First-principles data

Calculations on orthorhombic MoNb (Cmmm) with PET-OMAD-S (machine-learned potential) yield a volume of 16.3 Å³ per atom.
Calculations on a neutral phosphorus self-interstitial (P_i) in rhombohedral SnP3 (tin triphosphide) (R-3m) (32-atom host supercell) with GGA-PBE yield a largest shift of a host atom of 0.688 Å.
Calculations on a (001) slab of orthorhombic GeSi3 (Cmcm) (H-capped slab of thickness 7.8 Å) with revTPSS yield an ionization energy of 4.77 eV.
Calculations on rhombohedral RuMnO3 (R3c) with r²SCAN (remark: doubtful) yield a volume of 10.3 Å³ per atom.
Calculations on monoclinic SnZrHf2O8 (Cm) with DFT-LDA yield an electron effective mass of 0.67 electron masses.
With PBEsol+D3(BJ), we obtain for a (010) slab of orthorhombic AlGa2PAs2 (Imm2) (18.0 Å thin film) an electron affinity of 4.37 eV.
Calculations on a (100) slab of monoclinic FeNi (C2/m) (16.2 Å thin film) with GGA-PBEsol yield a density of states within about 0.2 eV of the Fermi level of 0.968 states/eV per atom, a spin polarisation near the Fermi level of -61.82 % and a largest spin moment on one atom of 2.749 μB.
With GGA-PBE, we obtain for rhombohedral Al4CoRu (R-3m) a density of states within about 0.2 eV of the Fermi level of 0.521 states/eV per atom.
Experimentally, SiO2 (amorphous) has an electron affinity of 0.9 eV (300 K, approximate). With GGA-PBEsol, we obtain for a (100) slab of stishovite (silicon dioxide) (P4_2/mnm) (8.5 Å thin film) an electron affinity of 4.09 eV.
With HSE03, we obtain for a (001) slab of monoclinic MnBa2O3 (C2/c) (19.0 Å thin film) (remark: not the ground state) a theoretical band gap of 1.70 eV.
With GGA-PBEsol, we obtain for orthorhombic GeSnO4 (Cmmm) a volume of 10.8 Å³ per atom.
With MACE-MPA-0 (machine-learned potential), we obtain for a (11-20) slab of trigonal PdPtSbBi (P3m1) (6.3 Å thin film) a surface energy of 0.66 J/m².